{"formula": "amorphous InGaZnO4 (cooled at 270 K/ps)", "case": "Zn atom (bonded to 4 O; 2.52 Å from the defect) at interstitial H (charge -1; as H on metal; nearest metals Ga at 1.6 Å, Zn at 2.5 Å, Zn at 2.8 Å, Ga at 3.1 Å and Ga at 3.2 Å)", "xc": "HSE06 on r²SCAN geometries", "remark": "such values missed their lab check; a learned potential made the glass; usually not the lowest form at this charge", "⁶⁷Zn NMR quadrupolar coupling parameter C_Q [MHz]": 27.0}